Computed values

crystal & system & theory & remark & result \\
\hline
intermediate in the aqueous cleavage of the Si-Si bond of Si(SiH3)F2-SiH3 (a cluster model of silicon) by HO2⁻ (keeping its O-O bond) & 3 further explicit waters, etchant at 1 mol/L, associative path; at this point: adduct & B3LYP-D4/C-PCM & - & distance between the central Si and the leaving Si 2.367 angstrom; Si–O distance to the incoming group 1.808 angstrom; ∠(new bond, bond to LG) 87 deg \\
non-crystalline In–Ga–Zn oxide with [In]:[Ga]:[Zn] = 5:1:3 & O atom (neighbours Zn at 1.92 Å (which has 4 O), Ga at 1.94 Å (5 O), In at 2.19 Å (5 O), In at 2.35 Å (6 O); 3.21 Å from the defect) at an O vacancy (charge +2; the missing O was bonded to 1 Ga and 2 Zn; nearest metals Zn at 2.4 Å, Ga at 2.5 Å, Zn at 2.7 Å, Zn at 3.0 Å and Zn at 3.4 Å), spectral broadening 1 eV, measured ZnO peak used as the energy calibration standard & r2SCAN with a full core hole & such values missed their lab check; a learned potential made the glass; includes a lasting rearrangement of the glass & O K-edge absorption onset at a cross section of 0.25 Mb 531.99 eV; centre of gravity of the oxygen K-edge X-ray absorption spectrum over 528–548 eV 538.54 eV; O K-edge XAS peak position (1st of 3 peaks) 534.2 eV; hν at the 2nd of 3 O K-edge absorption maxima 536.4 eV; O K-edge XANES peak position (peak 3 of 3) 538.1 eV \\
thermal ALD of CuAl2 on Al-terminated θ-CuAl2(001) from [Cu(Me-amd)]2, then Al(C2H5)3 & doses: 10 Pa for 2 s then 100 Pa for 10 s, with 5 s purges, Me-amd: N,N'-dimethylacetamidinate & a mean-field microkinetic model on RPBE//rev-vdW-DF2 (worse than guessing on published processes) & this model missed its lab check; growth from the precursor alone may be false; the precursor already loosens a ligand as it lands; the model has no sink for the precursor's carbon, so any that stays limits growth; saturation is unsure, as dense layers rebuild the surface; no growth of CuAl2, with solid AlN favoured; that may be false, as this functional puts deposition too far uphill & net Al gain per ALD cycle at a substrate temperature of 400 °C 0.00 atoms/nm²; net Cu gain per ALD cycle at a substrate temperature of 400 °C 0.00 atoms/nm² \\
bare Mo(110) & surface Mo atom (bonded to 10 Mo, and to 2 C and W of the adsorbate; 0.1 Å above the adsorbate-free surface's top heavy atom) beside the adsorbed product of the step W(CO)6 → W(CO)5* + CO*, coverage 0.89 per nm² & r2SCAN ΔSCF on r2SCAN+rVV10 geometries & its lab check passed, but had no case like this; the product may have lower forms & Fermi-referenced Mo 3d5/2 XPS binding energy calibrated to a single measured peak 227.83 eV; Mo 3d5/2 relative binding energy (substrate line set to zero) -0.06 eV; Mo 3d5/2 CLS in the initial-state approximation, relative to the substrate peak -0.06 eV; Mo 3d5/2 final-state shift vs. the substrate line 0.00 eV \\